According to r2SCAN+rVV10, ZrIBr (#11) has a convex hull distance ΔE_hull of 31 meV per atom, a cohesion energy of 4.22 eV/atom, a theoretical density of 5.71 g/cm^3 and a formation energy with SOC of -1.240 eV/atom.